Crystal  Space group  Method  Remark  Mixing enthalpy with respect to Cm In2AlBP4 and Cm Sc2AlBP4 [meV per atom]
ScInAlBP4  Cm, monoclinic  DFT-PBEsol  doubtful: the cell and its end members may not have kept one structure  -17.70